First-principles data

formula  system  functional  normal stress at 0% elongation [GPa]  normal stress at 3% elongation [GPa]  normal stress at 6% elongation [GPa]  normal stress at 9% elongation [GPa]  normal stress at 12% elongation [GPa]  normal stress at 15% elongation [GPa]
Ag substituting for Cu at the Σ5 (210)[001] symmetric tilt grain boundary in fcc Cu  one Ag atom per 0.14 nm² of boundary, pulled along its normal at 0 K with the lateral lattice held, 30-site bicrystal 3.6 Å across at its narrowest with boundaries 12 Å apart, strain counted from the clean bicrystal's length, tension positive  DFT-PBEsol  -5.0  1.0  6.2  10.3  13.5  16.0